| Crystal | Symmetry | Theory | DOS within ~0.4 eV of E<sub>F</sub> [states/eV per atom] |
|---|---|---|---|
| W<sub>2</sub>SnSiO<sub>8</sub> | Imm2 | LAK | 0.385 |